DFT results

According to PBE+D3(BJ), Mo4SSe7 (Cm) ([010] axis strained uniaxially by +1.6%) (remark: doubtful) has an effective mass of electrons of 0.55 m_e.
According to PBEsol, Na5In3O4 (Pm) (remark: doubtful: the gap is so narrow that the bands may be inverted) has an effective mass of electrons of 0.89 m_e.
At the r²SCAN level, Mg2GeSnO6 (Cc) shows an effective mass of electrons of 0.39 m_e.
At the rev-vdW-DF2 level, AlBN2 (P3m1) shows an effective mass of electrons of 0.56 m_e.